DFT results

BaCu$_{2}$Sn$_{2}$ (#12) by HSE06 → V/N 24.7 Å^3/atom
GaAlNP (#26), under 6 GPa by PET-MAD-S 1.6 (machine-learned potential) → V/N 14.4 Å^3/atom
LiAuP2 (C2/m) by r²SCAN-L → V/N 19.0 Å^3/atom
MgHg$_{4}$S$_{4}$Se (#160), (0001) biaxial strain, ε = +0.8% by GGA-PBEsol → V/N 25.7 Å^3/atom